Q: What does DFT (r2SCAN) give for Al$_{4}$S$_{7}$Sn (Pmn2$_{1}$)?
A: The average self-force constant of Al is 209 N/m, the average self-force constant of Sn is 78 N/m and the average self-force constant of S is 154 N/m.

Q: What does DFT (r2SCAN) give for AuSe$_{2}$Y (P$\bar{4}$2$_{1}$m) (remark: has imaginary modes; without LO-TO splitting)?
A: The top zone-centre optical mode is 199 cm^-1.